Q: What does HSE06 ΔSCF on r2SCAN+rVV10 geometries give for an O atom (in C6H15O6Si; bonded to C and O) of the adsorbed product of the step O-Si(OEt)3* + O3 → O-Si(OEt)2(OCHMe-OOOH)* (earlier: Si(OEt)4 binds at O-H and loses OEt as EtOH) on (101) surface of α-cristobalite SiO2 with a single-silanol density of 4.9 nm⁻² (areal coverage of 0.61 per square nanometer) (remark: not checked against measurements; the product may have lower forms)?
A: The O 1s binding energy minus that of O bonded to O in gaseous O3 is -2.10 eV.

Q: What does r2SCAN on r2SCAN+rVV10 geometries give for the reaction In-O + H2 → In-H + H-O of one molecule with one In-O bond in amorphous In2O3 (at one 2.24 Å bond picked as typical, with the attacked In bonded to 6 O, and the leaving O to 4 In at angles of 97°, 99° and 111° to the bond) (remark: barely checked against measurements; a learned potential made the glass; probably about 0.2 eV too low, to judge by coupled cluster on molecules; the search is unsure in glasses with a metal; reducing the cations instead may be far more favourable)?
A: The barrier height ΔE‡ relative to the infinitely separated molecule and glass is 1.90 eV and the activation energy relative to the molecule's lowest-energy state next to the bond is 0.38 eV.

Q: What does r2SCAN+rVV10 give for a single Mo adatom on Ag(111) under 1.5% of biaxial compression (remark: this method missed its lab check on metal adatoms)?
A: The adatom adsorption energy, E_ads = E(slab+atom) − E(slab) − E(atom) is -1.891 eV.

Task: estimate the r2SCAN+rVV10 result for the reaction HBr(g) → Br(surface) + 1/2 H2(g) on InP(110) surface carrying 1.4 adsorbed bromine atoms per nm², with no adsorbates beforehand (periodic surface cell, 1.47 nm² in area) (remark: this method missed its lab check on metals).
Answer: average reaction energy from zero to this coverage -0.95 eV

Q: What does rev-vdW-DF2//r2SCAN+rVV10 give for the reaction Al* + 3 F* + THF(g) → AlF3(THF)(g) at the added Al atom (originally bonded to 5 F) on α-AlF3(01-12) decorated with a single added AlF3 unit (periodic surface cell, 1.92 nm² in area) (remark: not checked against measurements)?
A: The overall reaction energy per removed atom is 1.25 eV.

Q: What does harmonic transition-state theory on optB88-vdW//rev-vdW-DF2 give for the surface reaction HCO(ads) → CH(ads) + O(ads) on ScSi(010) with mixed Sc/Si termination (c < a < b) (remark: the same calculation in rev-vdW-DF2 missed its lab check on barriers)?
A: The log10 of the forward rate constant in s⁻¹ at 200 °C is 6.5, the log10 of the forward rate constant in s⁻¹ at 300 °C is 7.7, the log10 of the forward rate constant in s⁻¹ at 400 °C is 8.6 and the log10 k_b (s⁻¹ per site, unit coverages) at 300 °C is -1.6.

Q: What does RPBE//r2SCAN+rVV10 give for the ligand transfer F* + Htfac → tfac* + HF (tfac = trifluoroacetylacetonate), which hands tfac to a top Zn atom (originally bonded to 4 F and 1 O) on fluorinated wurtzite ZnO(10-10), with 11.9 F per nm² (1.34 nm² cell) (remark: not checked against measurements; the surface is metastable, as it has a lower form)?
A: The pre-reaction adsorption energy, negative for a bound state is 0.66 eV, the energy of reaction between the separated reactants and the separated products is 0.75 eV, the reaction energy from the separated reactants to the adsorbed products, before desorption is 0.86 eV, the E_des(product) is -0.11 eV and the energy of reaction from isolated reactants to desorbed products, with the surface in its most stable structure found is 1.03 eV.

Q: What does r2SCAN+rVV10 give for t-phase HfO2 (space group P42/nmc) with 6.25 cation% Ba and 12.5 cation% Nb (fully relaxed, single Hf26Nb4Ba2O64 SQS) (remark: the tetragonal cell is distorted, and is tetragonal only on average)?
A: The mean Nb charge state from Bader partitioning, positive for electron loss is 2.85 e, the mean Hf charge state from Bader partitioning, positive for electron loss is 2.73 e, the mean Ba charge state from Bader partitioning, positive for electron loss is 1.55 e and the mean O charge state from Bader partitioning, positive for electron loss is -1.34 e.

Q: What does HSE06 give for O_i in a-In-Ga-O (In:Ga = 3:1) (site hosting a peroxo group at defect charge 0, one O having In neighbors at 2.11 and 2.13 Å, its partner In at 2.12 Å and Ga at 2.14 Å) (remark: a learned potential made the glass; not checked against measurements, and a related check on crystals missed; one site in one model; includes a lasting rearrangement of the glass)?
A: The (0/2-) defect level above the top of the valence band is 1.44 eV.

Q: What does PBEsol on HSE06 geometries give for an Au-for-Si substitution (AuSi) in zinc-blende SiC (3C phase, defect charge -1, total spin 1, near-C3v symmetry) (remark: the ground state is unsure)?
A: The N↑ − N↓ summed over all Au atoms is 0.37 electrons, the N↑ − N↓ summed over all C atoms is 1.34 electrons and the N↑ − N↓ summed over all Si atoms is 0.29 electrons.

Q: What does HSE06 give for an O vacancy with added 2 H near the interface of SiO2 on the polar faces of 4H-SiC (in a-SiO2 3.1 Å from interface 1, the Si-face 4H-SiC(0001)/a-SiO2 interface) (remark: one site in one model; the passivant doesn't stay bonded at the defect)?
A: The net spin moment of the cell at charge +3 is 1 μB and the highest Hirshfeld atomic spin density, on Si, q = +3 is 0.62 μB.

Task: estimate the PBEsol on HSE06 geometries result for the Al–Y complex (AlHf–YZr) in HfZrO4 (space group #7) (polar orthorhombic phase, Hf and Zr in alternate (001) planes, charge -1, spin 1/2, about C1 symmetry, nucleus: O with 1 Al at 1.98 Å, 1 Hf at 2.05 Å and 1 Zr at 2.21 Å, 2.47 Å from the atom with the most spin) (remark: this charge is never the stable one).
Answer: isotropic ¹⁷O HFCC -18.4 MHz, ¹⁷O anisotropic HFCC A_aniso (A∥ = A_iso + 2A_aniso) -26.6 MHz, ¹⁷O quadrupole coupling constant -1.96 MHz and Voronoi spin population of the atom 0.171 electrons

Task: estimate the r2SCAN with semicore states result for a Zn atom (bonded to 4 O at 1.87 to 2.01 Å) in amorphous indium gallium zinc oxide with an atomic ratio of In:Ga:Zn = 1:3:2 (non-defective cell, melt-quench realization 8) (remark: such values missed their lab check; a learned potential made the glass).
Answer: ⁶⁷Zn C_Q -25.5 MHz

Task: estimate the r2SCAN+rVV10 result for the band of the torsion of OH bonded to Hf (mixed with the motion of the slab's own bonds; one mode per cell) at the reacting site before the step O-H* + SiH3(NSi2H6) → O-SiH3* + disilazane on hydroxylated monoclinic HfO2(-111), with 2.3 terminal OH and 2.3 bridging OH per nm² (1.3 nm² cell) (remark: less sure, as it couples to atoms that were held).
Answer: participation of the named motion in the band 63 %

Task: estimate the r2SCAN with semicore states result for an O atom (bonded to 4 In at 2.15 to 2.24 Å) in amorphous oxide of In and Zn in the atomic ratio 5:1 (non-defective cell, melt-quench realization 4) (remark: such values missed their lab check; a learned potential made the glass).
Answer: ¹⁷O quadrupole coupling C_Q (eQV_zz/h) 1.25 MHz

Q: What does LAK on r2SCAN geometries give for a Ga atom (bonded to 4 O; 3.97 Å from the defect) at interstitial H (charge +1; as a hydroxyl; nearest metals In at 2.5 Å, In at 2.6 Å, Ga at 2.9 Å, In at 3.2 Å and In at 3.5 Å) in amorphous InGaZnO4 with a low mass density of 5.53 g cm⁻³ (remark: such values missed their lab check; a learned potential made the glass)?
A: The nuclear quadrupole coupling constant C_Q of ⁷¹Ga is 14.8 MHz.

Q: What does DD-PBE0 on HSE06 geometries give for a Zr-for-Al substitution (ZrAl) in wurtzite AlN (space group #186) (charge -1, spin 1, about C3v symmetry, nucleus: Al with 4 N at 1.83 to 1.90 Å, 3.2 Å from the atom with the most spin, mean of 6 alike)?
A: The quadrupole coupling constant C_Q(²⁷Al) is -3.87 MHz and the Voronoi spin population of the atom is 0.017 electrons.

Task: estimate the LDA on r2SCAN+rVV10 geometries result for a vacuum-separated ZrO2 (-111) slab containing 6 cation layers and constructed from the monoclinic structure (space group P21/c) (unpassivated slab, 2×1 in-plane supercell, 2 La in place of Zr and 1 missing O per 89 Å², dopants in the second cation plane) (remark: not checked against measurements).
Answer: La doping energy ΔE with uptake of La2O3 (hexagonal) and release of ZrO2 (monoclinic) 0.592 eV per La and vacuum-level offset of the doped film minus that of the undoped film (dopant-side face relative to the opposite face) -0.17 eV

Q: What does DD-r2SCAN + one-dimensional multiphonon theory with HSE06 coupling give for the Si–vacancy complex (SiAs–VAs) in cubic GaAs (μ_tot(q = +2) = 0 μB, μ_tot(q = +1) = 1 μB) (remark: one charge is never the lowest (negative U); such values missed their lab check badly, and real capture can be far faster)?
A: The hole capture cross section by direct multiphonon emission at 300 K for the defect in charge state +1 is 2.1e-16 cm².

Q: What does optB88-vdW on rev-vdW-DF2 geometries give for an ordered monolayer of the alkene C20H40 (Si-H* + R-CH=CH2 → Si-CH2CH2R*, R = octadecyl) on Si(110), with one H on each top Si atom (4.79 molecules per nm², 2 per cell) (remark: not checked against measurements)?
A: The grafting energy per molecule from the vapour onto the ungrafted surface (favourable when negative) is -3.46 eV.

Q: What does HSE06 (relaxed in HSE06) give for the N dopant at the O site of amorphous In-Ga-O with cation ratio In:Ga = 1:2 (O site originally coordinated by two Ga at 1.94 and 1.97 Å and one In at 2.19 Å) (remark: a learned potential made the glass; not checked against measurements, and a related check on crystals missed; one site in one model)?
A: The energy change on filling the oxygen vacancy from ½N2 (charge +2 before and -1 after, Fermi level at the conduction band edge, negative if favourable) is 1.31 eV.

Task: estimate the r2SCAN ΔSCF on r2SCAN+rVV10 geometries result for a C atom (in a molecule with no bond to the surface; bonded to H and 2 C; one of 2 alike) of intact adsorbed pyrrole on uncovered (111) face of copper (areal coverage of 1.14 per square nanometer) (remark: its lab check passed, but had no case like this; a charge-transfer final state, so the main line may lie higher).
Answer: C 1s core-level binding energy relative to E_F (calibrated against one experimental peak) 284.60 eV

Q: What does DD-PBE0 on HSE06 geometries give for Al on C's site next to Al on C's site in C (space group Fd-3m) (charge +1, spin 1/2, about Cs symmetry, nucleus: Al with 9 C at 1.78 to 2.13 Å and 1 Al at 2.19 Å, part of the defect, 3.56 Å from the atom with the most spin)?
A: The quadrupole coupling constant C_Q(²⁷Al) is 9.50 MHz and the Voronoi spin population of the atom is 0.004 electrons.

Q: What does HSE06 give for an adatom of Ti on free-standing monolayer WS2 (2H) under 2% biaxial compression (remark: the same atoms are lower as another defect; not checked against measurements)?
A: The charge-neutral formation energy, hcp Ti reference is 2.90 eV.

Task: estimate the r2SCAN ΔSCF on r2SCAN+rVV10 geometries result for a surface Al atom (bonded to 7 Al, and to Cl of the adsorbate; 0.3 Å above the adsorbate-free surface's top heavy atom) beside intact adsorbed WCl5 on uncovered (111) face of aluminum (areal coverage of 0.91 per square nanometer) (remark: its lab check passed, but had no case like this; may be in another magnetic state).
Answer: Al 2p3/2 core-level binding energy relative to E_F (calibrated against one experimental peak) 72.78 eV, ΔBE(Al 2p3/2) vs. the substrate peak 0.13 eV, Al 2p3/2 BE shift from the substrate line (initial-state part only) 0.47 eV and final-state contribution to the Al 2p3/2 core-level shift relative to the substrate peak -0.34 eV

Task: estimate the CCSD(T)//ωB97X-D3(BJ) result for the gas-phase protolysis SiH2F2 + H2 → SiH3F + HF.
Answer: heat of reaction ΔH at 298 K 140.5 kJ/mol

Task: estimate the ωB97M-V//ωB97X-D3(BJ) result for the exchange reaction TiF4(g) + BBr3(g) → TiBrF3(g) + BBr2F(g) (remark: not checked against measurements).
Answer: heat of reaction ΔH at 298 K -40.1 kJ/mol, Δ_rG(100 °C, 1 bar) -47.7 kJ/mol, Δ_rG(200 °C, 1 bar) -49.7 kJ/mol, Δ_rG(300 °C, 1 bar) -51.6 kJ/mol and Δ_rG(400 °C, 1 bar) -53.5 kJ/mol

Q: What does RPBE//rev-vdW-DF2 give for MoBr4* → MoBr3* + Br* on the Si-terminated Mo3Si(110) surface with 3.7 N(CH3)2/nm² preadsorbed (slab area 1.35 × 10⁻¹⁴ cm² per cell) (remark: the layer rearranges into a higher form than its reference, and a lower one may exist; the search may have missed a lower arrangement of the layer)?
A: The coverage-induced shift of the transition-state energy from its clean-surface value, both relative to the gas phase is 2.56 eV.

Task: estimate the r²SCAN result for Ru at the Σ9 (221)[1-10] symmetric tilt grain boundary in fcc Ir (most stable site, one solute atom per 0.89 nm²).
Answer: minimum Ru-Ir distance from the solute 2.66 Å, net Bader charge of the Ru solute 0.41 e and Voronoi polyhedral volume of the Ru solute atom 14.1 Å³

Task: estimate the LAK on r2SCAN geometries result for an O atom (neighbours Ga at 1.89 Å (which has 5 O), Zn at 1.99 Å (5 O), In at 2.07 Å (3 O); 2.92 Å from the defect) at an O vacancy holding one H (charge 0; as H on metal; the missing O was bonded to 1 In and 2 Ga; nearest metals Ga at 1.8 Å, Ga at 2.0 Å, In at 2.5 Å, In at 2.6 Å and Ga at 3.5 Å) in amorphous indium gallium zinc oxide with an atomic ratio of In:Ga:Zn = 2:3:1 (remark: not checked against measurements; a learned potential made the glass; it may ionize in a larger cell; this form is never the stable one in HSE06).
Answer: Fermi contact coupling A_iso of ¹⁷O -61.5 MHz, smallest-magnitude principal value of the ¹⁷O hyperfine tensor -54.4 MHz, principal ¹⁷O HFCC (middle in magnitude) -55.1 MHz and largest-magnitude principal value of the ¹⁷O hyperfine tensor -74.9 MHz

Q: What does PBEsol give for fluorine atoms randomly occupying cobalt lattice sites in CoSi2 (space group #225) (defect-to-lattice-site ratio 12.1:100, corresponding to 36% of the cobalt positions) (remark: the lattice partly rebuilt itself on relaxing; a cell changed shape, which a film might not allow)?
A: The typical F–F nearest-neighbor distance is 3.63 Å, the typical distance d(F–Co) to the closest Co atom is 2.91 Å, the typical distance d(F–Si) to the closest Si atom is 1.78 Å, the typical Co–Co nearest-neighbor distance is 3.71 Å, the typical distance d(Co–Si) to the closest Si atom is 2.23 Å and the typical Si–Si nearest-neighbor distance is 2.44 Å.

Q: What does optB88-vdW//rev-vdW-DF2 give for Mo(C6H6) adsorbed on the Mo(321) surface precovered with 16.2 × 10^14 O atoms/cm² (slab area 1.11 × 10⁻¹⁴ cm² per cell) (remark: the same calculation in rev-vdW-DF2 missed its lab check on clean surfaces; an adsorbed state may be short-lived; an adsorbate's ring lies on the surface, and has nearly left its metal; it binds differently on the clean surface)?
A: The ΔΔE_ads vs. clean surface (positive = weaker binding) is 0.32 eV.